Computed values

Formula, Symmetry, Theory, Theoretical maximum bandgap in the neighbourhood of the Fermi energy [eV], Theoretical ε(lowest unoccupied) − ε(highest occupied) [eV]
ordered BeHgS0.5Te1.5, Pmm2, HSE06 hybrid DFT, 0.959, 0.959